Computed values

a-InGaZnO$_{4}$ (cooling rate 3 K/ps), O atom (bonded to 2 Ga and 2 Zn; 2.49 Å from the defect) at an O vacancy holding one H (charge -1; as H on metal; the missing O was bonded to 2 Ga and 1 Zn; nearest metals Ga at 1.6 Å, Zn at 1.7 Å, Ga at 2.1 Å, Ga at 3.1 Å and Zn at 3.5 Å) | LAK on r2SCAN geometries (remark: such values missed their lab check; a learned potential made the glass; it may ionize in a larger cell; metals trap two of the electrons, and in HSE06 such forms are almost never as stable as charge +1) | ¹⁷O quadrupole coupling constant (C_Q) 3.58 MHz